Computed values

- NaMnFeF7 (space group Cc): r2SCAN+U (remark: the magnetic order is undecided) magnetic moment per atom 0.10 μB/atom
- IrAu4Zn5 (space group Amm2): r2SCAN mean atomic volume 15.2 Å3/atom
- BaY2PtO5 (space group P4/mbm): HSE06 computed energy gap 4.06 eV
- Mn6Ir2N (space group P4/mmm): PBE computed energy gap 0.00 eV
- NaVAs (space group P4/nmm): r2SCAN+rVV10 ρ 4.34 g/cc, energy relative to competing phases 24 meV atom⁻¹, energy of cohesion 3.61 eV/atom, total DOS at the Fermi energy 0.02 per eV per atom
- ScCrV2O6 (space group C2/c): PBE computed smallest direct band-gap energy E_g,dir 0.25 eV
- FeO(OH)·H2O (space group Cm): r2SCAN+U+rVV10 magnetic moment per atom 0.00 μB/atom
- Rb2SnCl6 (rubidium hexachlorostannate(IV)) (space group Fm-3m): r2SCAN+rVV10 ρ 3.32 g/cc, energy relative to competing phases -165 meV atom⁻¹, energy of cohesion 3.28 eV/atom